Calculations on the reaction SbCl3(g) → SbCl2* + Cl* (dissociative adsorption; the two halves go to the two atoms of one dimer) at whichever two nearby dimer atoms give the lowest path (bare Si and bare Si) on clean Si(001)-(2×1) surface (2.36 nm² cell) with rev-vdW-DF2//r²SCAN+rVV10 (remark: not checked against measurements) yield an adsorption energy before reaction (negative if bound) of -0.75 eV and a reaction energy (from the separated reactants to the product) of -2.94 eV.
With HSE06-D3(BJ)//r²SCAN+rVV10 with a ωB97M-V cluster correction, we obtain for the etch step (*O)3Ge(OH) + HF(g) → (*O)3GeF + H2O(g) (HF replacing OH; Ge in place of the reacting Si atom) on (101) surface of α-cristobalite SiO₂ with a single-silanol density of 4.9 nm⁻² (1.63 nm² cell) (remark: not checked against measurements) an adsorption energy before reaction (negative if bound) of -0.59 eV, a reaction energy (from the separated reactants to the separated products) of -0.11 eV, a reaction energy (from the separated reactants to the adsorbed products, before desorption) of -0.78 eV and a desorption energy of the gaseous product of 0.67 eV.
Calculations on the etch step (*N)2(*NH)Si(NH2) + HF(g) → (*N)2SiF(NH2)···*NH2 (HF adding across the Si-N back bond (to *NH)) on a-Si₃N₄ surface at coverages of 4.3 nm⁻² for NH₂ and 4.3 nm⁻² for NH (at the Si that starts bonded to N at 1.71, N at 1.71, N at 1.81 and N at 1.85 Å, 1.16 nm² cell) with HSE06-D3(BJ)//r²SCAN+rVV10 (remark: not checked against measurements; one patch of a glass that a learned potential made; one site of one small amorphous model; the surface is metastable, as it has a lower form) yield an adsorption energy before reaction (negative if bound) of -0.90 eV.
Calculations on the reaction CH3(g) + H* → CH4(g) (abstraction by a radical) at a surface C atom on H-covered 4H-SiC(000-1) (0.98 nm² cell) with RPBE//r²SCAN+rVV10 (remark: not checked against measurements) yield an adsorption energy before reaction (negative if bound) of 0.04 eV, a reaction energy (from the separated reactants to the separated products) of -0.41 eV, a reaction energy (from the separated reactants to the adsorbed products, before desorption) of -0.37 eV and a desorption energy of the gaseous product of -0.04 eV.
Calculations on the reaction SiH4(g) + H* → SiH3* + H2(g) (exchange with a surface group; the molecule's H atom bonds to the surface group's H atom, and the rest of the molecule stays on the surface) at a surface P atom on H-covered GaP(001)-2×2 (one H on each dimer, 1.18 nm² cell) with RPBE//r²SCAN+rVV10 (remark: not checked against measurements) yield an adsorption energy before reaction (negative if bound) of 0.17 eV, a reaction energy (from the separated reactants to the separated products) of 0.57 eV, a reaction energy (from the separated reactants to the adsorbed products, before desorption) of 0.56 eV and a desorption energy of the gaseous product of 0.01 eV.
With rev-vdW-DF2//r²SCAN+rVV10, we obtain for the ligand transfer F* + BCl3 → Cl* + BFCl2, which hands Cl to a top Ga atom (originally bonded to 3 F and 2 O; already with 1 Cl in place of as many F) on fluorinated beta-Ga₂O₃(010), 11.6 F/nm² (1.37 nm² cell) (remark: not checked against measurements; the surface is metastable, as it has a lower form) an adsorption energy before reaction (negative if bound) of -1.02 eV.
With ωB97M-V//r²SCAN+rVV10, we obtain for the etch step *TiF2 + HF(g) → *TiF2-F + H (on 1 O) (HF splitting its H-F bond) on fluorine-terminated (110) face of rutile TiO₂ with 5.2 bridging and 5.2 singly coordinated F per nm² (at a site where one Ti atom starts bonded to O at 1.86, O at 1.90, O at 1.90, O at 2.02, F at 1.97, F at 1.97 Å, 1.15 nm² cell) (remark: not checked against measurements; sensitive to the slab's thickness; the surface is metastable, as it has a lower form) an adsorption energy before reaction (negative if bound) of -0.25 eV and a reaction energy (from the separated reactants to the product) of 0.55 eV.
With rev-vdW-DF2//r²SCAN+rVV10, we obtain for the etch step *AlF2 + HCl(g) → *AlF2-Cl + H (on 1 N) (HCl splitting its H-Cl bond) on AlN(0001), with three F for every four top Al atoms (1.00 nm² cell) (remark: not checked against measurements; the polar slab has an unscreened field) an adsorption energy before reaction (negative if bound) of -1.08 eV.
Calculations on the ligand transfer F* + SiCl4 → Cl* + SiFCl3, which hands Cl to the added Hf atom (originally bonded to 6 F) on HfF₄(100) surface with one added formula unit of HfF₄ (1.52 nm² cell) with r²SCAN+rVV10 (remark: not checked against measurements) yield an adsorption energy before reaction (negative if bound) of -0.61 eV, a reaction energy (from the separated reactants to the separated products) of -0.09 eV, a reaction energy (from the separated reactants to the adsorbed products, before desorption) of -0.77 eV, a desorption energy of the gaseous product of 0.68 eV and a reaction energy (from the separated reactants to the separated products, in the surface's lowest form found) of -0.29 eV.
Calculations on the reaction NH3(g) + CH3* → NH2* + CH4(g) (exchange with a surface group; the molecule's H atom bonds to the surface group's C atom, and the rest of the molecule stays on the surface) at a surface Ga atom on (0001)-oriented GaN with an otherwise H-terminated surface and one Mg in place of the nearest top atom of the same kind that is not bound to the reacting site (H on three top atoms in four, a neighbouring Ga bears H, 1.05 nm² cell) with r²SCAN+rVV10 (remark: not checked against measurements; other bonds change too; the surface rearranged as it relaxed) yield an adsorption energy before reaction (negative if bound) of -0.69 eV, a reaction energy (from the separated reactants to the separated products) of -0.59 eV, a reaction energy (from the separated reactants to the adsorbed products, before desorption) of -0.77 eV and a desorption energy of the gaseous product of 0.18 eV.
Calculations on the reaction NH2* + H2O2 → OOH* + NH3 (surface group's replacement) on amorphous Si2N2O with 1.7 NH2, 3.4 OH and 3.4 NH per nm² (1.18 nm² cell) with RPBE//r²SCAN+rVV10 (remark: not checked against measurements; one patch of a glass that a learned potential made) yield an adsorption energy before reaction (negative if bound) of -0.22 eV and a reaction energy (from the separated reactants to the separated products, at the best site found) of -0.37 eV.
With rev-vdW-DF2//r²SCAN+rVV10, we obtain for the reaction BH3(g) → BH2* + H* (dissociative adsorption) at the two atoms of one dimer (bare Si and bare Si) on clean Si(001)-2×1, with one Ge atom in the nearest like top site that isn't bonded to the site (2.36 nm² cell) (remark: not checked against measurements) an adsorption energy before reaction (negative if bound) of -1.95 eV and a reaction energy (from the separated reactants to the product) of -1.90 eV.
Calculations on the reaction C3H8(g) → CH(CH3)2* + H* (dissociative adsorption; CH(CH3)2 goes to the Ga rest atom and H to the Ga adatom) at an adatom and the nearest rest atom (bare Ga and bare Ga) on clean GaN(0001) surface with gallium adatoms in a (2×2) arrangement (1.05 nm² cell) with HSE06-D3(BJ)//r²SCAN+rVV10 (remark: not checked against measurements) yield an adsorption energy before reaction (negative if bound) of -0.44 eV and a reaction energy (from the separated reactants to the product) of -0.47 eV.
With ωB97M-V//r²SCAN+rVV10, we obtain for the ligand transfer F* + SiCl4 → Cl* + SiFCl3, which hands Cl to a top Al atom (originally bonded to 2 O and 2 F) on fluorinated α-Al2O3(0001), with 10.2 F per nm² (1.37 nm² cell) (remark: not checked against measurements; the starting site has a lower form) an adsorption energy before reaction (negative if bound) of -0.40 eV, a reaction energy (from the separated reactants to the separated products) of -0.35 eV, a reaction energy (from the separated reactants to the adsorbed products, before desorption) of -0.89 eV and a desorption energy of the gaseous product of 0.54 eV.
With HSE06-D3(BJ)//r²SCAN+rVV10 with a ωB97M-V cluster correction, we obtain for the etch step (*Ge)3GeBr + HBr(g) → (*Ge)2GeBr2 + *GeH (HBr breaking the Ge-Ge back bond) on Ge(111) with a single bromine atom chemisorbed on each first-layer germanium atom (1.25 nm² cell) (remark: not checked against measurements) an adsorption energy before reaction (negative if bound) of -0.20 eV and a reaction energy (from the separated reactants to the product) of 1.84 eV.
Calculations on the reaction Zn(C2H5)2(g) → ZnC2H5* + C2H5* (dissociative adsorption; ZnC2H5 goes to the P atom and C2H5 to the In atom) at two bonded surface atoms (bare In and bare P) on bare InP(111)A-(2×2) (1.80 nm² cell) with ωB97M-V//r²SCAN+rVV10 (remark: not checked against measurements) yield an adsorption energy before reaction (negative if bound) of -0.77 eV and a reaction energy (from the separated reactants to the product) of -2.04 eV.
With rev-vdW-DF2//r²SCAN+rVV10, we obtain for the reaction Ru(dmbd)(CO)3 → Ru(dmbd)(CO)2* + CO* (dissociative adsorption; dmbd = 2,3-dimethylbutadiene) on Pt(111), with a quarter layer of O in fcc hollows (2×2) (1.07 nm² cell) (remark: not checked against measurements) an adsorption energy before reaction (negative if bound) of -1.23 eV and a reaction energy (from the separated reactants to the product) of -1.73 eV.
Calculations on the ligand transfer O* + Hacac → O-H* + acac*, which hands acac to a top Cu atom (originally bonded to 1 O) on bare Cu2O(111) (1.24 nm² cell) with HSE06-D3(BJ)//r²SCAN+rVV10 (remark: not checked against measurements) yield an adsorption energy before reaction (negative if bound) of -1.56 eV and a reaction energy (from the separated reactants to the product) of -1.61 eV.
With rev-vdW-DF2//r²SCAN+rVV10, we obtain for the reaction SiH2Cl2(g) → SiHCl2* + H* (dissociative adsorption; SiHCl2 goes to the Si atom and H to the Ga atom) at the two atoms of one dimer (bare Si and bare Ga) on clean Si(001)-(2×1) surface (2.36 nm² cell) (remark: not checked against measurements) an adsorption energy before reaction (negative if bound) of -0.48 eV and a reaction energy (from the separated reactants to the product) of -1.38 eV.
With ωB97M-V//r²SCAN+rVV10, we obtain for the ligand transfer F* + Hhfac → hfac* + HF, which hands hfac to a top Zn atom (originally bonded to 5 F) on ZnF2(110) (1.65 nm² cell) (remark: not checked against measurements) an adsorption energy before reaction (negative if bound) of -1.34 eV and a reaction energy (from the separated reactants to the separated products, in the surface's lowest form found) of -0.58 eV.
With r²SCAN+rVV10, we obtain for the ligand transfer F* + AlCl(CH3)2 → CH3* + AlFCl(CH3), which hands CH3 to a top Sc atom (originally bonded to 5 F) on ScF₃(100) slab at its fivefold-coordinated site (1.62 nm² cell) (remark: not checked against measurements) an adsorption energy before reaction (negative if bound) of -2.36 eV, a reaction energy (from the separated reactants to the adsorbed products, before desorption) of -1.80 eV and a reaction energy (from the separated reactants to the separated products, in the surface's lowest form found) of 0.86 eV.
Calculations on the reaction GeH4(g) → GeH3* + H* (dissociative adsorption; GeH3 goes to the P atom and H to the Si atom) at the two atoms of one dimer (bare Si and bare P) on clean Si(001)-2×1 (2.36 nm² cell) with rev-vdW-DF2//r²SCAN+rVV10 (remark: not checked against measurements) yield an adsorption energy before reaction (negative if bound) of -0.20 eV and a reaction energy (from the separated reactants to the product) of -1.53 eV.
Calculations on the ligand transfer F* + AlCl(CH3)2 → Cl* + AlF(CH3)2, which hands Cl to a top Zn atom (originally bonded to 4 F and 1 O) on fluorinated hexagonal wurtzite (P6_3mc) ZnO(10-10) with 11.9 F/nm² (1.34 nm² cell) with r²SCAN+rVV10 (remark: not checked against measurements; the surface is metastable, as it has a lower form) yield an adsorption energy before reaction (negative if bound) of -2.04 eV, a reaction energy (from the separated reactants to the separated products) of -0.80 eV, a reaction energy (from the separated reactants to the adsorbed products, before desorption) of -2.62 eV and a desorption energy of the gaseous product of 1.82 eV.
With r²SCAN+rVV10, we obtain for the reaction C-H* + Hf(NMe2)4 → C-Hf(NMe2)3* + HNMe2 (ligand exchange on a hydrogen-ended surface) on diamond(111), with one H on each top C atom (0.88 nm² cell) (remark: not checked against measurements; crowded by its periodic images) an adsorption energy before reaction (negative if bound) of -0.76 eV.